First-principles data

Calculations on tetragonal Mn2Sb in P4/nmm with vdW-DF2 (remark: not the ground state) yield a DOS within ~0.2 eV of EF of 0.694 states/eV per atom, a near-EF spin polarization of -25.21 % and a highest spin moment of any atom of 3.895 Bohr magnetons. Experiment gives it an ordered moment of 2.13 μB (Cu2Sb type, for Mn, Mn I site).